Calculated properties

Mg3SeTe2 (space group P3m1), +0.5% biaxial strain in the (0001) plane / DFT (PBE) / theoretical minimum direct band gap: 1.928 eV
monoclinic ordered Sn0.5Si1.5GeC (space group Cm) / SevenNet-l3i5 (machine-learned potential) (remark: doubtful: it relaxed to a cell whose proportions differ from the given one's by over 8%) / average volume per atom: 17.0 Å^3/atom